Calculated properties

compound & symmetry & method & remark & formation energy [eV/atom] \\
\hline
Sb2B2N3P & R3m & r²SCAN+rVV10 & - & 0.06 \\
MnSnPb & Ima2 & HSE & doubtful & 0.06 \\
InScZr4 & Cmmm & DFT-LDA & doubtful: it includes the strain energy of another functional's geometry & -0.17 \\
Al3As4In3Sb2 & Cm & r²SCAN-L & doubtful: it includes the strain energy of another functional's geometry & -0.35 \\